Calculated properties

When the initial uptake of Si2Cl6 with no inhibitor on pristine Cu(111) against a methylated amorphous SiO₂ model of SiOCH bearing 2.8 Si-CH₃ and 1.4 OH groups per nm² (P_prec = 10 Pa) is calculated with transition-state theory on optB88-vdW//r2SCAN+rVV10 (no better than guessing on published processes) (remark: r2SCAN+rVV10 missed its lab check on sticking probabilities; first steps on ideal surfaces, not a film's selectivity; one patch of a glass that a learned potential made; the slab may have a lower form; this approach missed its lab check on selectivity; uptake on Cu(111) may be too low), the log10 of the uptake rate ratio of Cu(111) to SiOCH at 250 °C is 1.4 and the log10 of the uptake rate ratio of Cu(111) to SiOCH at 400 °C is 1.2.